First-principles data

[r2SCAN+U] barium magnesium cobalt fluoride BaMgCoF7 (space group #14): Mg quadrupolar coupling magnitude = 4.15 MHz, position of the highest-frequency peak in the magnesium NQR spectrum = 1.24 MHz, principal component of the electric field gradient at the cobalt site = 19.6 ×10²¹ V/m², EFG asymmetry parameter η at the Co site = 0.04, Co quadrupolar coupling magnitude = 199 MHz, position of the highest-frequency peak in the cobalt NQR spectrum = 42.7 MHz
[r²SCAN] intermetallic SrMg2Au3 (space group #63): Mg quadrupolar coupling magnitude = 5.49 MHz, position of the highest-frequency peak in the magnesium NQR spectrum = 1.62 MHz
[r²SCAN] intermetallic NiGaAl (space group #62): Ga quadrupolar coupling magnitude = 37.5 MHz, position of the highest-frequency peak in the gallium NQR spectrum = 21.3 MHz, principal component of the electric field gradient at the aluminum site = 3.40 ×10²¹ V/m², EFG asymmetry parameter η at the Al site = 0.82, Al quadrupolar coupling magnitude = 12.1 MHz, position of the highest-frequency peak in the aluminum NQR spectrum = 3.29 MHz
[r²SCAN] Mg4PdGa (space group C2/c): Ga quadrupolar coupling magnitude = 25.1 MHz, position of the highest-frequency peak in the gallium NQR spectrum = 12.6 MHz
[r²SCAN] ScNi (space group Pnma): Ni quadrupolar coupling magnitude = 16.8 MHz, position of the highest-frequency peak in the nickel NQR spectrum = 8.47 MHz
[r²SCAN] titanium rhodium germanide TiRh6Ge (space group #123): Ge quadrupolar coupling magnitude = 1.15 MHz, position of the highest-frequency peak in the germanium NQR spectrum = 0.192 MHz
[r²SCAN] intermetallic Ca2Pd2ZnGa (space group #72): Pd quadrupolar coupling magnitude = 20.0 MHz, position of the highest-frequency peak in the palladium NQR spectrum = 5.80 MHz, principal component of the electric field gradient at the zinc site = -1.34 ×10²¹ V/m², EFG asymmetry parameter η at the Zn site = 0.26, Zn quadrupolar coupling magnitude = 3.94 MHz, position of the highest-frequency peak in the zinc NQR spectrum = 1.17 MHz
[r²SCAN] intermetallic MgCu2Zn4 (space group #139): Cu quadrupolar coupling magnitude = 19.5 MHz, position of the highest-frequency peak in the copper NQR spectrum = 9.75 MHz, principal component of the electric field gradient at the zinc site = -3.44 ×10²¹ V/m², EFG asymmetry parameter η at the Zn site = 0.63, Zn quadrupolar coupling magnitude = 10.2 MHz, position of the highest-frequency peak in the zinc NQR spectrum = 2.86 MHz